DFT results

compound; symmetry; method; acoustic-mode share of the resistance to electron transport, to the nearest 5 percent [%]; electron momentum relaxation time [fs]; best-axis electron mobility from a full-matrix-element calculation [cm2/V·s]; abs(S) at ne = 10¹⁸ cm⁻³ (same model) [μV/K]; m*_DOS (electrons, HSE06 bands) [m0]; μn in the basal plane of a hexagonal, trigonal or tetragonal structure [cm2/V·s]
LiAgGa2Te4; I-4; PBEsol, with HSE06's band energies; 5; 87; 890; 240; 0.16; 890